DFT results

With r2SCAN+rVV10, we obtain for the TiO<sub>2</sub>(112) [I4<sub>1</sub>/amd]/Pt(100) interface (remark: this method missed its lab check) an electronic permittivity of the film along the normal of 6.00.
With r2SCAN+rVV10, we obtain for the La<sub>2</sub>Zr<sub>2</sub>O<sub>7</sub>(110)/NiSi<sub>2</sub>(110) interface (remark: this method missed its lab check) an electronic permittivity of the film along the normal of 4.49.